DFT results

uncovered (111) face of iridium, band of the antisymmetric C-H stretch of CH3 bonded to C (4 modes per cell) at the reacting site after the step ZnEt2 → ZnEt* + Et*, cell area 1.0 nm² by r²SCAN+rVV10 (remark: noisy force constants; the product may have lower forms) → interatomic force constant along the bond axis, from the Cartesian Hessian 28.6 eV/Å²
pristine InP(110), band of the In-Cl stretch of Cl bonded to In (one mode per cell) at the reacting site after the step HfCl4 → HfCl3* + Cl*, cell area 1.5 nm² by r²SCAN+rVV10 (remark: noisy force constants; the product may have lower forms) → interatomic force constant along the bond axis, from the Cartesian Hessian 9.3 eV/Å²